Task: estimate the vdW-DF2 result for a neutral $\mathrm{V_{Br}}$ center in a sheet of Br1 H1 I1 Y1 (36 atoms per supercell) (remark: doubtful).
Answer: valence band maximum below the vacuum level 4.4 eV

Task: estimate the optB86b-vdW result for a freestanding sheet of Mo2 S1 Se3 (Pmc2$_1$) (number of layers: 2) (remark: doubtful).
Answer: valence band maximum below the vacuum level 5.7 eV

Task: estimate the HSE06@PBE result for a (100)-oriented surface of aluminum gallium nitride (AlGa$_2$N$_3$) (Cmc2$_1$) (t$_{film}$ = 4.7 Å).
Answer: valence band maximum below the vacuum level 6.4 eV

Q: What does r2SCAN+D3(BJ) give for a sheet of Ga6Te4SeS (Cm) (1 layer) (remark: doubtful)?
A: The valence band maximum below the vacuum level is 5.5 eV.

Q: What does BLYP give for a (100)-oriented surface of potassium manganese chloride (KMnCl$_3$) (P4/mbm) (t$_{film}$ = 10.3 Å) (remark: not the ground state)?
A: The valence band maximum below the vacuum level is 5.1 eV.

Task: estimate the DFT (r2SCAN) result for a (11$\bar{2}$0)-oriented surface of barium tantalum rhodium oxide (BaTaRhO$_6$) (P312) (t$_{film}$ = 10.5 Å).
Answer: valence band maximum below the vacuum level 6.1 eV

Task: estimate the DFT (PBEsol) result for a (001)-oriented surface of rock-salt SrPo (t$_{film}$ = 16.9 Å).
Answer: valence band maximum below the vacuum level 4.4 eV

Task: estimate the BLYP result for a (110)-oriented surface of B1 Mg3 N3 (P4/mmm) (t$_{film}$ = 10.9 Å).
Answer: valence band maximum below the vacuum level 3.5 eV